First-principles data

| compound | space group | method | calculated bandgap [eV] |
|---|---|---|---|
| Sr3W2O9 | R-3c | HSE06@PBE | 5.08 |